Computed values

According to HSE06, BBaNdO4 [Amm2] (remark: 4f levels left out) has a calculated min. direct gap of 4.84 eV.

At the HSE06 level, Ge2O3Sr3Te3 [R3m] shows a calculated min. direct gap of 1.81 eV.